First-principles data

According to PBE, trigonal ZnSnSSe (P3m1) has an orientationally averaged effective hole mass (harmonic average) of 0.304 m₀.
According to r²SCAN+D3(BJ), ZrCl4 (P2/c) (at 1.5 GPa) (remark: doubtful) has an orientationally averaged effective hole mass (harmonic average) of 1.480 m₀.
According to LDA, tetragonal ordered Cs0.5Li0.5PbCl3 (P4/mmm) (under an applied pressure of 4.5 GPa) has an orientationally averaged effective hole mass (harmonic average) of 0.557 m₀.
At the PBEsol+D3 level, trigonal ordered AlSe0.75S0.25 (P3m1) shows an orientationally averaged effective hole mass (harmonic average) of 0.422 m₀.
At the PBE level, K5LiS6 (Amm2) shows an orientationally averaged effective hole mass (harmonic average) of 2.223 m₀.
According to PBEsol, monoclinic ordered In0.75Al0.25N (Pm) has an orientationally averaged effective hole mass (harmonic average) of 0.170 m₀, a Hill shear modulus of 64.63 GPa, an E_Hill of 169.4 GPa, a Poisson's ratio (Voigt–Reuss–Hill average) of 0.310 and a theoretical Vickers hardness (H_v, empirical model) of 9.760 GPa.
According to rVV10, monoclinic AlB3N4 (C2/m) (biaxial ε_∥ = -0.5%, (001) plane) (remark: doubtful: the cell may not be fully relaxed) has an orientationally averaged effective hole mass (harmonic average) of 1.784 m₀ and an E(ε) − E(0) of 0.886 meV/atom.
At the SCAN level, tetragonal ordered Sn0.5Ge0.5S (P4mm) shows an orientationally averaged effective hole mass (harmonic average) of 0.312 m₀.